With r2SCAN+rVV10, we obtain for Cs2NaInP2 (space group Ibam) an average Cs Bader charge of 0.70 e, an average Na Bader charge of 0.80 e, an average In Bader charge of 0.78 e and an average P Bader charge of -1.49 e.
Calculations on Rb3Li2F5 (space group I4/mmm) with DFT-r2SCAN yield an average Rb Bader charge of 0.88 e, an average Li Bader charge of 0.91 e and an average F Bader charge of -0.89 e.
Calculations on BaGa2Br6 (space group R3) with r2SCAN+rVV10 yield an average Ba Bader charge of 1.58 e, an average Ga Bader charge of 0.95 e and an average Br Bader charge of -0.58 e.
Calculations on Mg2Pt9Sb (space group P4/mmm) with DFT-r2SCAN yield an average Mg Bader charge of 1.66 e, an average Pt Bader charge of -0.49 e and an average Sb Bader charge of 1.06 e.
With DFT-r2SCAN, we obtain for Ti2MnNi2Al5 (space group P4/mbm) an average Ti Bader charge of 1.30 e, an average Mn Bader charge of -0.26 e, an average Ni Bader charge of -3.09 e and an average Al Bader charge of 0.77 e.
Calculations on Ni7Ge4 (space group P-6m2) with DFT-r2SCAN yield an average Ni Bader charge of -0.10 e and an average Ge Bader charge of 0.18 e.
With DFT-r2SCAN, we obtain for KNaPrNbO5 (space group P4/nmm) an average K Bader charge of 0.86 e, an average Na Bader charge of 0.87 e, an average Pr Bader charge of 2.25 e, an average Nb Bader charge of 2.70 e and an average O Bader charge of -1.34 e.
Calculations on Y2Pd4AlSn (space group P-3m1) with DFT-r2SCAN yield an average Y Bader charge of 1.78 e, an average Pd Bader charge of -1.26 e, an average Al Bader charge of 1.28 e and an average Sn Bader charge of 0.18 e.
With DFT-r2SCAN, we obtain for Mn2Ga2Ge (space group C2/m) an average Mn Bader charge of 0.32 e, an average Ga Bader charge of -0.06 e and an average Ge Bader charge of -0.52 e.
Calculations on Mg2MnVN4 (space group Pmn21) with DFT-r2SCAN yield an average Mg Bader charge of 1.71 e, an average Mn Bader charge of 1.50 e, an average V Bader charge of 1.96 e and an average N Bader charge of -1.72 e.
With DFT-r2SCAN, we obtain for CmAtO5 (space group C2/c) a mean net Bader charge per curium atom of 2.33 e, an average At Bader charge of 3.27 e and an average O Bader charge of -1.12 e.
Calculations on YCuS2 (space group P2/m) with DFT-r2SCAN yield an average Y Bader charge of 1.98 e, an average Cu Bader charge of 0.50 e and an average S Bader charge of -1.24 e.
With r2SCAN+rVV10, we obtain for Fr2NaPuAt6 (space group Fm-3m) an average Fr Bader charge of 0.85 e, an average Na Bader charge of 0.85 e, an average Pu Bader charge of 1.67 e and an average At Bader charge of -0.70 e.
With r2SCAN+rVV10, we obtain for Bi2Se2IBr (space group P3m1) an average Bi Bader charge of 1.17 e, an average Se Bader charge of -0.67 e, an average I Bader charge of -0.44 e and an average Br Bader charge of -0.56 e.
Calculations on Y7C2Sb3 (space group Cmmm) with DFT-r2SCAN yield an average Y Bader charge of 1.52 e, an average C Bader charge of -2.34 e and an average Sb Bader charge of -1.97 e.
Calculations on La2Pd2Cu15 (space group R-3m) with DFT-r2SCAN yield an average La Bader charge of 1.55 e, an average Pd Bader charge of -0.43 e and an average Cu Bader charge of -0.15 e.
With DFT-r2SCAN, we obtain for Ca2InSn5 (space group Pbam) an average Ca Bader charge of 1.33 e, an average In Bader charge of -0.20 e and an average Sn Bader charge of -0.49 e.
With DFT-r2SCAN, we obtain for AgBiPdF6 (space group P42nm) an average Ag Bader charge of 0.82 e, an average Bi Bader charge of 2.26 e, an average Pd Bader charge of 1.33 e and an average F Bader charge of -0.73 e.
With DFT-r2SCAN, we obtain for HfCrAl5 (space group P4/mmm) an average Hf Bader charge of 0.97 e, an average Cr Bader charge of -1.29 e and an average Al Bader charge of 0.06 e.
Calculations on RbFe(SO4)2 (space group C2/m) with r2SCAN+U yield an average Rb Bader charge of 0.92 e, an average Fe Bader charge of 2.08 e, an average S Bader charge of 4.11 e and an average O Bader charge of -1.40 e.
With r2SCAN+rVV10, we obtain for tin monosulfide (SnS) (space group P212121) an average Sn Bader charge of 1.02 e and an average S Bader charge of -1.02 e.
Calculations on CaFeSnF6 (space group P42nm) with r2SCAN+U yield an average Ca Bader charge of 1.69 e, an average Fe Bader charge of 1.60 e, an average Sn Bader charge of 1.66 e and an average F Bader charge of -0.82 e.
Calculations on Y6Mg5In (space group Cmmm) with DFT-r2SCAN yield an average Y Bader charge of 1.11 e, an average Mg Bader charge of -0.86 e and an average In Bader charge of -2.37 e.
With DFT-r2SCAN, we obtain for Ti5MoIn2 (space group I4/mmm) an average Ti Bader charge of 0.80 e, an average Mo Bader charge of -1.95 e and an average In Bader charge of -1.01 e.
With r2SCAN+rVV10, we obtain for K2Hg2Bi (space group Immm) an average K Bader charge of 0.76 e, an average Hg Bader charge of -0.41 e and an average Bi Bader charge of -0.69 e.
Calculations on Bi2Sn3Te6 (space group R3m) with r2SCAN+rVV10 yield an average Bi Bader charge of 0.70 e, an average Sn Bader charge of 0.61 e and an average Te Bader charge of -0.54 e.
Calculations on Pb2CuPuO8 (space group C2/m) with r2SCAN+U yield an average Pb Bader charge of 2.14 e, an average Cu Bader charge of 1.26 e, an average Pu Bader charge of 2.73 e and an average O Bader charge of -1.03 e.
Calculations on Tl4PbPu3O12 (space group Im-3m) with r2SCAN+U yield an average Tl Bader charge of 0.78 e, an average Pb Bader charge of 1.53 e, an average Pu Bader charge of 2.69 e and an average O Bader charge of -1.06 e.
Calculations on FePd2Ag (space group P4/mmm) with DFT-r2SCAN yield an average Fe Bader charge of 0.77 e, an average Pd Bader charge of -0.41 e and an average Ag Bader charge of 0.06 e.
Calculations on cubic magnesium nitride with DFT-r2SCAN yield an average Mg Bader charge of 1.66 e and an average N Bader charge of -2.50 e.
With DFT-r2SCAN, we obtain for Zr3IrCu2 (space group Cmmm) an average Zr Bader charge of 1.44 e, an average Ir Bader charge of -2.16 e and an average Cu Bader charge of -1.09 e.
Calculations on Mo5N6 (space group P63/mcm) with DFT-r2SCAN yield an average Mo Bader charge of 1.62 e and an average N Bader charge of -1.35 e.